First-principles data

## non-crystalline SiO2 carrying 4.1 OH per nm² of surface, C atom (in C8H11O2Si; bonded to 2 C and Si) of the adsorbed product of the step O-H* + SiPh(OMe)3 → O-SiPh(OMe)2* + MeOH, coverage 0.69 per nm²
PBEsol ΔSCF on r²SCAN+rVV10 geometries results
remark: its lab check passed, but had no case like this; one small patch, and a learned potential made the glass; the surface is metastable, as it has a lower form; the product may have lower forms
C 1s core ionization energy (relative to the vacuum level of the surface with no adsorbate, calibrated using one experimental peak): 289.68 eV

## adsorbate-free Ru (0001) facet, C atom (bonded to 3 H and C; one of 2 alike) of intact adsorbed iPrOH, coverage 0.99 per nm²
PBEsol ΔSCF on r²SCAN+rVV10 geometries results
C 1s XPS peak position on a Fermi-referenced binding-energy scale calibrated with one measured line: 284.52 eV

## adsorbate-free Mo (110) facet, C atom (bonded to H, N and C, and to Mo of the surface; one of 2 alike) of intact adsorbed pyrrole, coverage 0.89 per nm²
PBEsol ΔSCF on r²SCAN+rVV10 geometries results
remark: its lab check passed, but had no case like this
C 1s XPS peak position on a Fermi-referenced binding-energy scale calibrated with one measured line: 284.90 eV

## hydroxyl-terminated α-Al2O3(0001) at a bridging OH coverage of 15.3 nm⁻², C atom (in C9H24HfN3; bonded to 3 H and C; one of 3 alike) of the adsorbed product of the step O-H* + Hf(NEtMe)4 → O-Hf(NEtMe)3* + HNEtMe, coverage 0.73 per nm²
HSE06 ΔSCF on r²SCAN+rVV10 geometries results
remark: its lab check passed, but had no case like this; the product may have lower forms
C 1s core ionization energy (relative to the vacuum level of the surface with no adsorbate, calibrated using one experimental peak): 288.68 eV

## hydroxylated monoclinic HfO2(-111), with 2.3 terminal OH and 2.3 bridging OH per nm², C atom (in C9H24HfN3; bonded to 3 H and C; one of 3 alike) of the adsorbed product of the step O-H* + Hf(NEtMe)4 → O-Hf(NEtMe)3* + HNEtMe, coverage 0.76 per nm²
PBEsol ΔSCF on r²SCAN+rVV10 geometries results
remark: its lab check passed, but had no case like this; the product may have lower forms
C 1s core ionization energy (relative to the vacuum level of the surface with no adsorbate, calibrated using one experimental peak): 289.96 eV